Calculated properties

RPBE ΔSCF on r2SCAN+rVV10 geometries run on Ru(0001), with a quarter layer of O in hcp hollows (2×2), surface Ru atom (bonded to 9 Ru, and to F of the adsorbate; 1.2 Å below the adsorbate-free surface's top heavy atom; one of 2 alike) beside intact adsorbed HfF4, coverage 0.99 per nm² (remark: its lab check passed, but had no case like this) finished: Ru 3d5/2 BE (vs. EF, one-point calibration to experiment) = 279.66 eV, binding energy offset of the ruthenium 3d5/2 photoemission peak from the substrate's own peak = -0.33 eV
PBEsol ΔSCF on r2SCAN+rVV10 geometries run on clean (110)-oriented RuAl surface, surface Ru atom (bonded to 6 Al and 4 Ru, and to N of the adsorbate; 0.3 Å above the adsorbate-free surface's top heavy atom) beside intact adsorbed NO, adsorbed at an areal density of 1.00/nm² (remark: its lab check passed, but had no case like this; its calibration, in a metal, may not carry over; at best metastable, as a reacted form is lower) finished: Ru 3d5/2 BE (vs. EF, one-point calibration to experiment) = 279.83 eV
r2SCAN ΔSCF on r2SCAN+rVV10 geometries run on hydroxylated (-111) surface of monoclinic HfO2 with 2.3 terminal and 2.3 bridging OH groups per nm², Ru atom (bonded to 7 C) of intact adsorbed tricarbonyl(1,3-cyclohexadiene)ruthenium, adsorbed at an areal density of 0.76/nm² (remark: its lab check passed, but had no case like this; its calibration, in a metal, may not carry over; less sure for a transition metal in a compound) finished: Ru 3d5/2 binding energy (referenced to the vacuum level of the adsorbate-free surface, calibrated to one measured line) = 287.24 eV